Crystal	Space group	Functional	Cell volume per atom [Å3/atom]
LuLi4As2	R-3m, no. 166	r2SCAN+rVV10	16